DFT results

DFT (PBEsol) gives Cr4Fe2AlGa [Pmmn] (-3% biaxial strain in the (010) plane) an E(ε) − E(0) of 33.13 meV atom⁻¹ and an average of the two in-plane principal stresses (tension taken as positive) of -16.55 GPa.

DFT (PBEsol) gives CrBaS2 [P4/nmm] (-1.5% biaxial strain in the (001) plane) an E(ε) − E(0) of 5.742 meV atom⁻¹ and an average of the two in-plane principal stresses (tension taken as positive) of -2.611 GPa.

r2SCAN+rVV10 predicts that Cr2S3Se [P3m1] (+0.5% biaxial strain in the (0001) plane) has an E(ε) − E(0) of 0.629 meV atom⁻¹ and an average of the two in-plane principal stresses (tension taken as positive) of 1.222 GPa.

rMS-RPBEl gives NaCl-type SnSe (+0.75% biaxial strain in the (111) plane) an E(ε) − E(0) of 0.685 meV atom⁻¹ and an average of the two in-plane principal stresses (tension taken as positive) of 0.587 GPa.

DFT (r2SCAN) predicts that InAlGa4N6 [R3] (-1% biaxial strain in the (11-20) plane) has an E(ε) − E(0) of 2.915 meV atom⁻¹ and an average of the two in-plane principal stresses (tension taken as positive) of -3.779 GPa.

DFT (PBEsol) predicts that Li2BeSiTe4 [P1] (+4.5% biaxial strain in the (001) plane, other dimensions held) has an E(ε) − E(0) of 12.07 meV atom⁻¹ and an average of the two in-plane principal stresses (tension taken as positive) of 1.481 GPa.

SevenNet-0 (machine-learned potential) predicts that Ni3Ir7 [C2/m] (+0.75% biaxial strain in the (001) plane) has an E(ε) − E(0) of 1.744 meV atom⁻¹ and an average of the two in-plane principal stresses (tension taken as positive) of 2.744 GPa.

PET-OMat-S (machine-learned potential) predicts that Ag6SeO6 [R-3] (+2% biaxial strain in the (11-20) plane) has an E(ε) − E(0) of 2.127 meV atom⁻¹ and an average of the two in-plane principal stresses (tension taken as positive) of 1.177 GPa.

MACE-MPA-0+D3(BJ) (machine-learned potential) predicts that H6SeSBr2 [R3m] (+1% biaxial strain in the (0001) plane, other dimensions held) has an E(ε) − E(0) of 0.461 meV atom⁻¹ and an average of the two in-plane principal stresses (tension taken as positive) of 0.421 GPa.

DFT (r2SCAN) predicts that wurtzite-stannite CdCu2GeS4 (+0.5% biaxial strain in the (010) plane) has an E(ε) − E(0) of 0.334 meV atom⁻¹ and an average of the two in-plane principal stresses (tension taken as positive) of 0.640 GPa.

PET-OMat-S (machine-learned potential) gives Al2W3Mo2Ta [C2] (-1% biaxial strain in the (001) plane) an E(ε) − E(0) of 4.682 meV atom⁻¹ and an average of the two in-plane principal stresses (tension taken as positive) of -4.821 GPa.

MACE-MPA-0 (machine-learned potential) predicts that Rh3Ni7 [C2/m] (-2% biaxial strain in the (100) plane) has an E(ε) − E(0) of 12.15 meV atom⁻¹ and an average of the two in-plane principal stresses (tension taken as positive) of -8.218 GPa.

DFT (r2SCAN) gives Hg3Cd5Se6Te2 [R3m] (+1.5% uniaxial strain along [1-100]) an E(ε) − E(0) of 0.802 meV atom⁻¹ and a tension-positive uniaxial stress of 0.598 GPa.

MACE-MPA-0 (machine-learned potential) gives Mn5In [Cmmm] (+1% uniaxial strain along [010]) an E(ε) − E(0) of 0.306 meV atom⁻¹ and a tension-positive uniaxial stress of 0.773 GPa.

DFT (PBEsol) predicts that SnGe5SeTe5 [Cm] (-3% uniaxial strain along [001]) has an E(ε) − E(0) of 5.323 meV atom⁻¹ and a tension-positive uniaxial stress of -2.104 GPa.

PET-OMAD-S (machine-learned potential) predicts that NiCo3Zr2 [R-3m] (+1.5% biaxial strain in the (10-10) plane) has an E(ε) − E(0) of 5.875 meV atom⁻¹ and an average of the two in-plane principal stresses (tension taken as positive) of 4.619 GPa.

DFT (PBEsol) gives Hg3ZnSe4 [Amm2] (+0.5% biaxial strain in the (100) plane) an E(ε) − E(0) of 0.300 meV atom⁻¹ and an average of the two in-plane principal stresses (tension taken as positive) of 0.416 GPa.

PET-OMat-S (machine-learned potential) gives Ni2PtCo3 [P2/m] (+1.5% uniaxial strain along [010]) an E(ε) − E(0) of 2.343 meV atom⁻¹ and a tension-positive uniaxial stress of 4.079 GPa.

DFT (PBEsol) predicts that TiHf3C2S2 [P-3m1] (+1.2% biaxial strain in the (0001) plane) has an E(ε) − E(0) of 4.558 meV atom⁻¹ and an average of the two in-plane principal stresses (tension taken as positive) of 4.369 GPa.

r2SCAN+rVV10 predicts that C6N6O3 [P21] (+2.25% biaxial strain in the (001) plane, other dimensions held) has an E(ε) − E(0) of 0.978 meV atom⁻¹ and an average of the two in-plane principal stresses (tension taken as positive) of 0.497 GPa.

DFT (r2SCAN) gives Sn2Cu2Y [P4/nmm] (-2% biaxial strain in the (001) plane) (remark: doubtful) an E(ε) − E(0) of 6.861 meV atom⁻¹.

MACE-MPA-0 (machine-learned potential) predicts that KNaZn3O4 [Cm] (+0.75% biaxial strain in the (001) plane) has an E(ε) − E(0) of 0.461 meV atom⁻¹ and an average of the two in-plane principal stresses (tension taken as positive) of 0.693 GPa.

EAM (force field) gives CuAu [Pm-3m] (-2.4% biaxial strain in the (001) plane) an E(ε) − E(0) of -0.770 meV atom⁻¹ and an average of the two in-plane principal stresses (tension taken as positive) of 0.709 GPa.

PET-OMAD-S (machine-learned potential) gives zinc-blende CdSe [F-43m] (+2.25% uniaxial strain along [111]) an E(ε) − E(0) of 2.566 meV atom⁻¹ and a tension-positive uniaxial stress of 1.324 GPa.